## CaInBr3, (010)-oriented film, ~14 Å thick, outermost In replaced by Ag
HSE06 results
IP: 6.56 eV